Computed values

Within mBEEF, Mg4Sc4CoNi (Cmmm, #65) (remark: doubtful: it includes the strain energy of another functional's geometry) is found to have a mixing energy relative to Mg2Sc2Co and Mg2Sc2Ni in the I4/mmm structure of 12.53 meV/atom.